With r2SCAN+rVV10, we obtain for the Wulff shape of polar orthorhombic (Pca21) ZrO2 (polar axis c, with water at a chemical potential of -1.0 eV from a free molecule's energy at 0 K, built from the faces (001), (010), (011), (100), (101), (110), (111)) (remark: not checked against measurements) an area share of the (101) faces of 6 %.